DFT results

Crystal & Symmetry & Functional & Remark & Result & measured \\
\hline
zirconium germanate (ZrGeO$_4$) & No. 141 & DFT (PBEsol) & - & C$_{13}$ 141.4 GPa; C$_{33}$ 434.8 GPa; C$_{44}$ 86.14 GPa; ν$_H$ 0.318; polycrystalline longitudinal sound velocity 7.695 km s⁻¹; v$_t$ (polycrystal) 3.972 km s⁻¹ & - \\
Mn$_2$Fe$_5$Ga & No. 139 & DFT (PBEsol) & - & C$_{13}$ 183.5 GPa; C$_{33}$ 210.7 GPa; C$_{44}$ 173.4 GPa; maximum site-projected spin moment 2.470 Bohr magnetons; ν$_H$ 0.325; polycrystalline longitudinal sound velocity 5.808 km s⁻¹ & - \\
chromium(II) sulfide (CrS) & No. 194 & r2SCAN meta-GGA & not the ground state & C$_{13}$ 41.71 GPa; C$_{33}$ 166.7 GPa; C$_{44}$ 18.79 GPa; maximum site-projected spin moment 3.728 Bohr magnetons; ν$_H$ 0.363; polycrystalline longitudinal sound velocity 5.188 km s⁻¹ & CrS (monoclinic, C2/c): ordered moment 3.4 μB (for Cr, neutron diffraction) \\
LiSr$_2$AgP$_2$ & No. 187 & r2SCAN meta-GGA & - & C$_{13}$ 26.45 GPa; C$_{33}$ 80.41 GPa; C$_{44}$ 36.23 GPa; ν$_H$ 0.211; polycrystalline longitudinal sound velocity 5.027 km s⁻¹; v$_t$ (polycrystal) 3.043 km s⁻¹ & - \\
1T-niobium diselenide & - & r2SCAN+D3(BJ) & - & C$_{13}$ 14.33 GPa; C$_{33}$ 49.97 GPa; C$_{44}$ 16.82 GPa; ν$_H$ 0.218 & - \\
BeCdHgS$_3$ & No. 156 & r2SCAN meta-GGA & - & C$_{13}$ 50.35 GPa; C$_{33}$ 143.7 GPa; C$_{44}$ 17.86 GPa; ν$_H$ 0.377; polycrystalline longitudinal sound velocity 4.077 km s⁻¹; v$_t$ (polycrystal) 1.814 km s⁻¹ & - \\
AuAlS$_2$ & No. 84 & DFT-LDA & doubtful: it relaxed to a cell whose proportions differ from the given one's by over 8% & C$_{13}$ 13.39 GPa; C$_{33}$ 88.53 GPa; C$_{44}$ 7.28 GPa; ν$_H$ 0.320; polycrystalline longitudinal sound velocity 2.808 km s⁻¹; v$_t$ (polycrystal) 1.445 km s⁻¹ & - \\
AlInSe$_3$ & No. 160 & rev-vdW-DF2 & - & C$_{13}$ 15.15 GPa; C$_{33}$ 44.29 GPa; C$_{44}$ 11.59 GPa; ν$_H$ 0.286 & - \\
MgZnSe2 & P3m1 & PBEsol+D3 & - & C$_{13}$ 47.82 GPa; C$_{33}$ 99.81 GPa; C$_{44}$ 12.27 GPa; ν$_H$ 0.391; polycrystalline longitudinal sound velocity 4.375 km s⁻¹; v$_t$ (polycrystal) 1.853 km s⁻¹ & - \\
HfZrTi$_2$Cr$_2$Ru$_2$ & No. 115 & DFT (PBEsol) & - & C$_{13}$ 107.5 GPa; C$_{33}$ 300.8 GPa; C$_{44}$ 61.79 GPa; maximum site-projected spin moment 1.545 Bohr magnetons; ν$_H$ 0.313; polycrystalline longitudinal sound velocity 5.439 km s⁻¹ & - \\
TiNi$_2$Pt & No. 123 & DFT (PBEsol) & - & C$_{13}$ 170.8 GPa; C$_{33}$ 343.1 GPa; C$_{44}$ 149.2 GPa; ν$_H$ 0.280; polycrystalline longitudinal sound velocity 5.723 km s⁻¹; v$_t$ (polycrystal) 3.163 km s⁻¹ & - \\
Ba$_2$SBr$_2$ & No. 166 & r2SCAN+rVV10 & - & C$_{13}$ 12.46 GPa; C$_{33}$ 19.66 GPa; C$_{44}$ 7.45 GPa; ν$_H$ 0.295 & - \\
Fe3Pt12Cu & P4/mmm & DFT (PBEsol) & not the ground state & C$_{13}$ 213.4 GPa; C$_{33}$ 347.5 GPa; C$_{44}$ 120.6 GPa; maximum site-projected spin moment 3.262 Bohr magnetons; ν$_H$ 0.336; polycrystalline longitudinal sound velocity 4.546 km s⁻¹ & - \\
Ni$_3$FePt$_4$ & No. 123 & r2SCAN meta-GGA & - & C$_{13}$ 182.6 GPa; C$_{33}$ 304.1 GPa; C$_{44}$ 124.8 GPa; maximum site-projected spin moment 3.304 Bohr magnetons; ν$_H$ 0.315; polycrystalline longitudinal sound velocity 4.774 km s⁻¹ & - \\
Cs$_2$GeCl$_2$At$_2$ & No. 139 & DFT (PBEsol) & - & C$_{13}$ 4.84 GPa; C$_{33}$ 27.95 GPa; C$_{44}$ 1.91 GPa; ν$_H$ 0.326 & - \\
KTaO$_2$ & No. 160 & DFT (PBEsol) & - & C$_{13}$ 51.56 GPa; C$_{33}$ 312.7 GPa; C$_{44}$ 62.30 GPa; ν$_H$ 0.247; polycrystalline longitudinal sound velocity 5.821 km s⁻¹; v$_t$ (polycrystal) 3.375 km s⁻¹ & - \\
Li$_2$MgZnN$_2$ & No. 160 & DFT (PBEsol) & - & C$_{13}$ 63.98 GPa; C$_{33}$ 203.0 GPa; C$_{44}$ 103.5 GPa; ν$_H$ 0.192; polycrystalline longitudinal sound velocity 7.843 km s⁻¹; v$_t$ (polycrystal) 4.845 km s⁻¹ & - \\
RuPt$_6$Ni & No. 123 & r2SCAN meta-GGA & - & C$_{13}$ 194.5 GPa; C$_{33}$ 338.5 GPa; C$_{44}$ 103.4 GPa; maximum site-projected spin moment 1.970 Bohr magnetons; ν$_H$ 0.335; polycrystalline longitudinal sound velocity 4.375 km s⁻¹ & - \\
Gd$_2$Ni$_2$In & No. 127 & r2SCAN meta-GGA & - & C$_{13}$ 68.95 GPa; C$_{33}$ 108.7 GPa; C$_{44}$ 44.89 GPa; maximum site-projected spin moment 7.130 Bohr magnetons; ν$_H$ 0.317; polycrystalline longitudinal sound velocity 3.816 km s⁻¹ & - \\
chalcopyrite silver gallium sulfide & No. 122 & r2SCAN meta-GGA & - & C$_{13}$ 60.92 GPa; C$_{33}$ 80.16 GPa; C$_{44}$ 21.90 GPa; ν$_H$ 0.375; polycrystalline longitudinal sound velocity 4.531 km s⁻¹; v$_t$ (polycrystal) 2.024 km s⁻¹ & C13 59.2 GPa (chalcopyrite, Brillouin scattering), C33 75.8 GPa (tetragonal, single crystal, 298 K), C44 24.1 GPa (chalcopyrite, Brillouin scattering), Poisson's ratio 0.37 \\
Ta$_2$Re & No. 139 & HSE12 & - & C$_{13}$ 163.9 GPa; C$_{33}$ 446.7 GPa; C$_{44}$ 150.5 GPa; ν$_H$ 0.259; polycrystalline longitudinal sound velocity 5.151 km s⁻¹; v$_t$ (polycrystal) 2.936 km s⁻¹ & - \\
BeCdHgSe$_3$ & No. 156 & r2SCAN meta-GGA & - & C$_{13}$ 41.74 GPa; C$_{33}$ 116.2 GPa; C$_{44}$ 16.21 GPa; ν$_H$ 0.363; polycrystalline longitudinal sound velocity 3.554 km s⁻¹; v$_t$ (polycrystal) 1.650 km s⁻¹ & - \\
VFe$_2$Ni$_5$ & No. 139 & r2SCAN meta-GGA & doubtful & C$_{13}$ 145.1 GPa; C$_{33}$ 310.7 GPa; C$_{44}$ 138.4 GPa; maximum site-projected spin moment 2.935 Bohr magnetons; ν$_H$ 0.278; polycrystalline longitudinal sound velocity 6.258 km s⁻¹ & - \\
TaCu$_3$ & No. 187 & DFT (PBEsol) & - & C$_{13}$ 112.2 GPa; C$_{33}$ 269.7 GPa; C$_{44}$ 55.65 GPa; ν$_H$ 0.386; polycrystalline longitudinal sound velocity 4.304 km s⁻¹; v$_t$ (polycrystal) 1.854 km s⁻¹ & - \\
YbAu$_2$ & No. 191 & r2SCAN meta-GGA & - & C$_{13}$ 40.45 GPa; C$_{33}$ 73.94 GPa; C$_{44}$ 20.58 GPa; ν$_H$ 0.411 & - \\
ScInPbI$_6$ & No. 149 & DFT (PBEsol) & - & C$_{13}$ 10.67 GPa; C$_{33}$ 15.89 GPa; C$_{44}$ 6.74 GPa; ν$_H$ 0.358; polycrystalline longitudinal sound velocity 2.074 km s⁻¹; v$_t$ (polycrystal) 0.976 km s⁻¹ & - \\
PbAs2S4 & R-3m & r2SCAN+rVV10 & - & C$_{13}$ 22.03 GPa; C$_{33}$ 48.83 GPa; C$_{44}$ 20.80 GPa; ν$_H$ 0.414 & - \\
WGe & No. 129 & r2SCAN meta-GGA & - & C$_{13}$ 142.1 GPa; C$_{33}$ 333.4 GPa; C$_{44}$ 182.9 GPa; ν$_H$ 0.221; polycrystalline longitudinal sound velocity 5.425 km s⁻¹; v$_t$ (polycrystal) 3.245 km s⁻¹ & - \\
Fe$_3$GaZn$_2$ & No. 123 & DFT-LDA & doubtful: it relaxed to a cell whose proportions differ from the given one's by over 8% & C$_{13}$ 185.7 GPa; C$_{33}$ 218.1 GPa; C$_{44}$ 149.8 GPa; maximum site-projected spin moment 1.878 Bohr magnetons; E$_{MCA}$ (positive: easy axis, negative: easy plane) 0.016 meV atom⁻¹; magnetocrystalline anisotropy energy per unit volume (positive values favor an easy axis) 0.221 MJ/m³ & - \\
CdZn$_6$Se$_7$ & No. 160 & r2SCAN meta-GGA & - & C$_{13}$ 37.91 GPa; C$_{33}$ 116.8 GPa; C$_{44}$ 22.75 GPa; ν$_H$ 0.313; polycrystalline longitudinal sound velocity 4.293 km s⁻¹; v$_t$ (polycrystal) 2.240 km s⁻¹ & - \\
IrCu & I41/amd & r2SCAN meta-GGA & - & C$_{13}$ 222.6 GPa; C$_{33}$ 383.2 GPa; C$_{44}$ 131.4 GPa; ν$_H$ 0.344; polycrystalline longitudinal sound velocity 4.839 km s⁻¹; v$_t$ (polycrystal) 2.360 km s⁻¹ & - \\
Ba$_2$SrCl$_6$ & No. 189 & DFT (PBEsol) & - & C$_{13}$ 27.42 GPa; C$_{33}$ 57.72 GPa; C$_{44}$ 20.18 GPa; ν$_H$ 0.307; polycrystalline longitudinal sound velocity 4.017 km s⁻¹; v$_t$ (polycrystal) 2.118 km s⁻¹ & - \\